Calculated properties

When β-Si3N4(0001) with 6.0 OH and 6.0 NH per nm², after replacing 6.0 OH per nm² by F (surface area of 1.50 nm² per cell) is calculated with r2SCAN+rVV10 (remark: from a provisional projection; the starting surface has a lower form), the arithmetic mean of the F-Si ICOHP over added F atoms bonded to 1 Si is -8.79 eV and the ICOBI bond index of the F–Si bonds, averaged over added F with Si coordination number 1 is 0.65.